Simulation summary

When monoclinic WReS$_2$Te$_2$ [Pm] is calculated with PET-OMAD-S (machine-learned potential) (remark: doubtful: it includes the strain energy of another functional's geometry), the formation enthalpy is -0.27 eV per atom.
When hexagonal dihafnium sulfide (Hf$_2$S) [P6$_3$/mmc] is calculated with DFT-PBEsol, the formation enthalpy is -1.13 eV per atom.
When a sheet of HfZrSe4 [C2/m] (1 layer) is calculated with PBE+D3(BJ), the formation enthalpy is -1.23 eV per atom.
We ran DFT-PBEsol on tetragonal HfSi$_2$N$_4$ [I-42d] and found that its formation enthalpy is -1.23 eV per atom.
When tetragonal LiAgCl$_2$ (lithium silver chloride) [P4/mmm] is calculated with DFT-PBEsol, the formation enthalpy is -1.13 eV per atom.
When tetragonal potassium hydrogen difluoride (KHF$_2$) [I4/mcm] is calculated with DFT (LDA), the formation enthalpy is -2.53 eV per atom. In the lab, it shows a formation enthalpy of -928.4 kJ/mol, or -2.406 eV/atom (298 K).
When monoclinic TaVNb$_2$O$_{10}$ (tantalum vanadium niobium oxide) [Pm] is calculated with vdW-DF2 (remark: doubtful: it relaxed to a cell whose proportions differ from the given one's by over 8%), the formation enthalpy is -2.86 eV per atom.
When Pb9Cd3SeS5Te6 [Cm] is calculated with DFT-r2SCAN, the formation enthalpy is -0.55 eV per atom.